Computed values

Ti2W [P-3m1, No. 164] | LDA | formation enthalpy: -0.04 eV atom⁻¹